Calculated properties

r2SCAN+U gives Sr<sub>2</sub>MnRuO<sub>6</sub> in I4/m a net spin moment of 0.00 μB/atom.
r2SCAN+U gives Ca<sub>8</sub>Fe<sub>5</sub>W<sub>3</sub>O<sub>24</sub> in P-1 a net spin moment of 0.35 μB/atom.
r²SCAN predicts that FePd8Ga2 in C2/m has a net spin moment of 0.36 μB/atom.
r2SCAN+U gives Pb<sub>3</sub>Cr<sub>2</sub>(PO<sub>4</sub>)<sub>4</sub> in P2<sub>1</sub>/c a net spin moment of 0.00 μB/atom.
r²SCAN predicts that NbCo<sub>3</sub>Ga<sub>2</sub> in P4/mmm has a net spin moment of 0.00 μB/atom.
r2SCAN+U gives Ca<sub>3</sub>MgFe<sub>2</sub>(CO<sub>3</sub>)<sub>6</sub> in P-1 a net spin moment of 0.00 μB/atom.
r²SCAN predicts that Ba<sub>3</sub>U<sub>2</sub>P<sub>2</sub>O<sub>5</sub> in I4/mmm has a net spin moment of 0.00 μB/atom.
r2SCAN+rVV10 gives EuPd<sub>2</sub>Bi<sub>2</sub> in P4/nmm a net spin moment of 0.00 μB/atom.
r2SCAN+U gives K<sub>3</sub>AcPu<sub>2</sub>O<sub>9</sub> in C2 a net spin moment of 0.00 μB/atom.
r²SCAN predicts that HfCrB<sub>4</sub> in Cmmm has a net spin moment of 0.00 μB/atom.
r2SCAN+U gives Cu<sub>2</sub>SbF<sub>8</sub> in C2/m a net spin moment of 0.09 μB/atom.
r²SCAN gives Rb<sub>2</sub>PaNpO<sub>6</sub> in P4/mmm a net spin moment of 0.00 μB/atom.
r²SCAN predicts that Ti<sub>8</sub>Mo<sub>2</sub>Ir in C2/m has a net spin moment of 0.00 μB/atom.
r²SCAN gives Eu6Mg7H26 in C2/m a net spin moment of 1.08 μB/atom.
r2SCAN+U gives Ac3AgCo2O9 in Cc a net spin moment of 0.00 μB/atom.
r2SCAN+U gives CuHg(SeO<sub>3</sub>)<sub>2</sub> in P2<sub>1</sub>/c a net spin moment of 0.00 μB/atom.